Calculated properties

Compound, Symmetry, System, Functional, Remark, Result
bare TiN(100), -, "full inhibitor layer of diethyl disulfide (bound by Et2S2 → 2 C2H5S*), 1.78 nm² cell, 2.8 molecules per nm²", r²SCAN+rVV10, its electronic state is in doubt, Φ 3.63 eV
a free-standing (011) film of 8 cation layers cut from polar orthorhombic (Pca21) ZrO2, -, "polar axis c, with 3 NH3 taken up on each face per 38 Å² cell", r²SCAN+rVV10, not checked against measurements; it may have no barrier to the lower form; only metastable, "vertical distance from cation layer 7 to cation layer 8, counted from the surface with positive bound charge 1.692 Å"
gaseous HfF(NMe2)3⁻, -, "doublet, anion of: tris(dimethylamido)fluorohafnium", ωB97X-D3(BJ), the ion is at best metastable, net Hirshfeld charge on the Hf atom 0.42 e; net Hirshfeld charge on the F atom -0.35 e; lowest Hirshfeld group charge among the N(CH3)2 ligands -0.40 e; most positive Hirshfeld partial charge on a single N(CH3)2 ligand -0.34 e; integrated spin density on the Hf atom (Hirshfeld partitioning) 0.81; integrated spin density on the F atom (Hirshfeld partitioning) 0.03
SrCu2Ga intermetallic, R-3m, after r2SCAN structural relaxation, LAK, -, v_F (Fermi-surface average) 8.54 ×10⁵ m/s
gas-phase dissociative ionization e⁻ + Mo(EtCp)(CO) → Mo(EtCp)⁺ (rearranged) + CO + 2 e⁻, -, -, ωB97M-V//ωB97X-D3(BJ), not checked against measurements; far from the other functionals, 0 K thermochemical threshold energy 7.65 eV
amorphous InGaZnO4, -, "O atom (bonded to 1 In, 2 Ga and 2 Zn at 1.95 to 2.52 Å), defect-free, quenched sample 6", r²SCAN, such values missed their lab check; a learned potential made the glass, oxygen-17 quadrupolar coupling C_Q 1.46 MHz; asymmetry parameter η of the electric field gradient tensor 0.61
elementary step Al(CH3)2Cl2* + * → Al(CH3)2Cl* + Cl* on Al3Ti(110) with Al termination, -, -, rev-vdW-DF2, this method puts whole depositions too far uphill; an adsorbate has partly split, "surface reaction energy ΔE, each adsorbate in its own cell 0.13 eV"
densified amorphous SiO2, -, "one Kr atom, at one cell's lowest site, centred 2.42 Å from the nearest atom of the undisturbed glass, closest contact Kr to O 2.82 Å", r²SCAN+rVV10, not checked against measurements; the glass is a bond-switching model, "solution energy (relative to the free gas, negative if bound) 0.55 eV; zero-point vibrational energy (ZPVE) correction to the solution energy 0.02 eV"
"In-Ga-Zn oxide (amorphous, 1:3:6 metal atomic ratio)", -, "O atom (bonded to 2 In, 1 Ga and 1 Zn; 3.40 Å from the defect) at an O vacancy holding one H (charge -1; as H on metal; the missing O was bonded to 1 In, 1 Ga and 1 Zn; nearest metals Ga at 2.1 Å, Zn at 2.3 Å, Zn at 3.1 Å, In at 3.4 Å and Zn at 3.5 Å)", LAK on r²SCAN geometries, "such values missed their lab check; a learned potential made the glass; it may ionize in a larger cell; metals trap two of the electrons, and in HSE06 such forms are almost never as stable as charge +1", oxygen-17 quadrupolar coupling C_Q 3.90 MHz
2×1-reconstructed Si(100) with each dimer atom terminated by one H, -, "reaction Si-H* + Ti(NMe2)4 → Si-Ti(NMe2)3* + HNMe2 (ligand exchange on a hydrogen-ended surface), A = 1.18 nm² per surface cell", ωB97M-V//r²SCAN+rVV10, not checked against measurements, "E_ads before reaction (negative = bound) -0.76 eV; reaction energy after desorption of the gaseous product, relative to the separated reactants -0.19 eV; reaction energy from separated reactants to adsorbed products, before desorption -0.45 eV; desorption energy of the gaseous product 0.25 eV"
antipolar Pbca phase of ZrO2 with Mg substituted on 9.38% of the cation sites and 4.69% of the O sites vacant for charge compensation, -, "zero pressure, one Zr29Mg3O61 SQS", r²SCAN+rVV10, not checked against measurements; a more distorted form of the stress-free polar phase is lower, total energy relative to the ferroelectric orthorhombic phase (Pca21) -15.5 meV per formula unit
bare Ru(0001), -, "surface Ru atom (bonded to 9 Ru, and to N of the adsorbate; 0.1 Å above the adsorbate-free surface's top heavy atom) beside intact adsorbed BuNH2, coverage 0.99 per nm²", PBEsol ΔSCF on r²SCAN+rVV10 geometries, "its lab check passed, but had no case like this", "E_B(Ru 3d5/2) (E_F = 0, calibrated to one experimental line) 279.86 eV; ruthenium 3d5/2 core-electron binding energy shift (ΔCEBE) from the same level in the substrate -0.14 eV"
"He–Ca pair (neutral atoms, isolated)", -, "lowest-energy electronic solution found, classical scattering integral over the repulsive part of the pair potential, energy as E_CM", scalar-relativistic MP2, not checked against measurements, diffusion cross-section Q⁽¹⁾ at E = 100 eV 1.32 Å²; diffusion cross-section Q⁽¹⁾ at E = 300 eV 0.587 Å²; diffusion cross-section Q⁽¹⁾ at E = 1000 eV 0.207 Å²; diffusion cross-section Q⁽¹⁾ at E = 3000 eV 0.0619 Å²
bare RuAl(110), -, "surface Ru atom (bonded to 6 Al and 4 Ru, and to Si and I of the adsorbate; 0.3 Å above the adsorbate-free surface's top heavy atom) beside reacted SiI4 (split into ISi (on Ru) and 3 × I (on Ru)), coverage 1.00 per nm²", RPBE ΔSCF on r²SCAN+rVV10 geometries, "its lab check passed, but had no case like this; other products may be lower", ruthenium 3d5/2 core-electron binding energy shift (ΔCEBE) from the same level in the substrate 0.40 eV
gas-phase reaction SnH3(vinyl) → SnH3 + vinyl, -, -, CCSD(T)//PBE0-D3(BJ), not checked against measurements, bond strength as the dissociation enthalpy at T = 298 K 317.4 kJ mol⁻¹
"h-BN-like AlN with 25% Y substitution on the cation sublattice, layers constrained to be planar", -, "zero pressure, one Al36Y12N48 SQS", r²SCAN+rVV10, not checked against measurements, a 3.455 Å; c lattice parameter 4.466 Å
H-loss channel forming TaHCl3⁻ in DEA to gaseous TaH2Cl3, -, -, B2GP-PLYP-D3(BJ)//ωB97X-D3(BJ), not checked against measurements, 0 K thermochemical threshold energy 0.97 eV
cubic gallium arsenide, -, "Ru_{Ga}, μ_tot(q = 0) = 1 μB, μ_tot(q = -1) = 2 μB", DD-r²SCAN, the spin is unsure; such values missed their lab check, "vertical emission energy for radiative electron capture at charge state 0 0.11 eV; vertical optical ionization energy, electron to the conduction band, initial charge state -1 0.42 eV; vertical optical emission energy, defect to valence band, charge -1 before capture 0.93 eV; vertical photoionisation energy for hole release from charge state 0 1.24 eV"
RhCl(PF3)2 adsorbed on the Rh(111) surface precovered with 3.8 × 10^14 NH/cm², -, in-plane cell area 1.57 nm², r²SCAN+rVV10//rev-vdW-DF2, the same calculation in rev-vdW-DF2 missed its lab check on clean surfaces; it may split as it lands; the slab's lower magnetic state isn't used, "ΔE_ads (negative for stable adsorption) -3.66 eV; change in adsorbate binding energy from the clean surface (positive = weakened, negative = strengthened) 0.21 eV"
amorphous In-Ga-Zn oxide (In:Ga:Zn = 3:2:1), -, "O vacancy (charge +1; the missing O was bonded to 1 In, 2 Ga and 1 Zn; nearest metals In at 2.0 Å, Ga at 2.0 Å, Zn at 2.5 Å, Ga at 2.5 Å and Ga at 3.5 Å)", HSE06 on r²SCAN geometries, not checked against measurements; a learned potential made the glass; this form is never the stable one in HSE06, "standard deviation of the full EPR spectrum due to In, Ga and H hyperfine splittings 184.3 mT; square root of the second central moment of the full EPR spectrum due to In, Ga and H hyperfine interactions without the nucleus contributing most 26.0 mT; unpaired-spin participation ratio relative to the cell size (about 170 atoms) 0.044"
binding of C2H8N2 to [Fe(C2H9N2)(OH)(H2O)4]³⁺ in water to give [Fe(C2H8N2)2(H2O)2]³⁺ and 3 H2O, -, "ligand, in any protonation state: ethylenediamine", PBE0-D3(BJ)/SMD//B3LYP-D4 with 12 explicit outer waters, the same calculation in ωB97M-V/SMD missed its lab check; the method's mean absolute error on like measurements is 2.2 log units; a structure keeps a stray imaginary mode, log10 of the complex formation constant at 25 °C 4.6
gaseous SnCl2Br⁺, -, "singlet, cation of: bromodichlorotin", ωB97X-D3(BJ), -, "vibrational wavenumber in the harmonic approximation (mode 1 out of 6, lowest first) 84 cm-1; vibrational wavenumber in the harmonic approximation (mode 2 out of 6, lowest first) 103 cm-1; vibrational wavenumber in the harmonic approximation (mode 3 out of 6, lowest first) 105 cm-1; vibrational wavenumber in the harmonic approximation (mode 4 out of 6, lowest first) 308 cm-1; vibrational wavenumber in the harmonic approximation (mode 5 out of 6, lowest first) 446 cm-1; vibrational wavenumber in the harmonic approximation (mode 6 out of 6, lowest first) 474 cm-1"
Sn-substituted anatase TiO2 (1 Sn on Ti sites per 8 formula units), -, "(001) thin film, 0% in-plane biaxial strain, P-42m, ideal anatase setting with a ≤ b, single domain, clamped cell, 0 K", GGA-PBEsol, the same calculation in r2SCAN+rVV10 missed its lab check, large-signal out-of-plane permittivity over ±1 MV/cm 24.8; P(1 MV/cm) − P(0) along the film normal 2.10 μC/cm²; energy density ∫E dP on charging to 1 MV/cm along the surface normal 1.05 J/cm³
the first transition state in the aqueous cleavage of the Si-N bond of Si(NH2)3-N(SiH3)2 (a cluster model of silicon nitride) by NH2O⁻, -, "3 further explicit waters, etchant at 1 mol/L, associative path; at this point: Si-O forms", ωB97M-V/SMD//B3LYP-D4, -, WBI(Si–N_leaving) 0.68; IAO partial charge of the central Si 1.72 e; IAO charge on the leaving N -1.33 e; WBI of the forming Si–O bond 0.11